Computed values

| Compound | Space group | Theory | Electron effective mass [mₑ] |
|---|---|---|---|
| Cs2Pb2Sn2O7 | P-3 | PBE | 0.97 |
| Mg3ZnSSeTe2 | No. 6 | PBEsol | 0.19 |